When Ni8Ru (I4/mmm, no. 139) is calculated with r²SCAN + spin-orbit coupling, the local orbital moment on Ru for spin quantisation along the c axis is 0.053 μB and the orbital contribution to the Ru magnetic moment with spins oriented along the a axis is 0.056 μB.